gamma-germanium nitride (space group Fd3̄m) (-2.4% equibiaxial strain in (110)) was studied in r²SCAN50, where its theoretical direct band gap equals 6.342 eV and its median energy of optical transitions equals 12.98 eV.
Within r²SCAN+D3(BJ), trigonal InGa₇Te₃Se₅ (space group P3m1) (+3% equibiaxial strain in (0001)) is found to have a theoretical direct band gap of 0.213 eV.
trigonal InGa₇Se₇S (space group P3m1) (at a pressure of 1.5 GPa) was studied in rev-vdW-DF2, where its theoretical direct band gap equals 0.637 eV.
monoclinic BaTiS₄ (space group C2/c) (+1% equibiaxial strain in (100)) was studied in GLLB-SC, where its theoretical direct band gap equals 2.558 eV.
Within HSE06+D3(BJ), monoclinic TeSe₃O₈ (space group Pm) (uniaxial [010] strain of +1%) is found to have a theoretical direct band gap of 4.820 eV and a median energy of optical transitions of 8.113 eV.
AgAlZr2O6 (space group Pmm2) was studied in GGA-PBEsol, where its theoretical direct band gap equals 1.611 eV.
Ba3ZrTi2O9 (space group Amm2) (at 12 GPa) was studied in GW (G0W0 from r²SCAN), where its theoretical direct band gap equals 3.786 eV.
Experimentally, unstrained CuGaTe2 (chalcopyrite, I-42d) has a band gap of 1.23 eV. Within GLLB-SC, chalcopyrite copper gallium telluride (uniaxial [110] strain of -0.5%) is found to have a theoretical direct band gap of 0.970 eV.